| compound | method | shortest distance to an W atom at the most stable adsorption site [Å] | zad − z_top(clean) at the lowest-energy site [Å] | Bader charge at the most stable site [e] | unsigned Hirshfeld spin moment of the adatom in its ground-state adsorption site [μ_B] |
|---|---|---|---|---|---|
| lone Nb adatom on W-terminated WC(0001) with nothing else adsorbed | r²SCAN+rVV10 | 2.61 | 1.99 | 0.43 | 0.00 |